Simulation summary

r²SCAN+rVV10 predicts that Cr₂IrSe₅ (P2/c, #13) has a magnetic moment of 0.76 μB per atom.